{"formula": "AgTa2", "sg": "Fmmm", "xc": "vdW-DF-cx", "volume [Å³ per atom]": 17.3}